Simulation summary

Nb2WSe2S4 (Cm, no. 8) by r2SCAN -> density of states N(E) averaged over approximately E_F ± 0.4 eV 0.318 states/eV per atom
La2Ni3MnSi4 (P-4m2, no. 115) by LDA -> calculated band-gap energy 0.00 eV
(100)-oriented K2RuCl4Br2 surface (I4/mmm, no. 139), 10.4 Å film by PET-OMat-S (machine-learned potential) -> γ_surf 0.06 J/m²
Hf2Zn3Ga (Pmm2), neutral Hf vacancy (next to 2 Ga, 2 Hf and 10 Zn), 36-atom cell, from the pure elements by r2SCAN -> formation energy 2.65 eV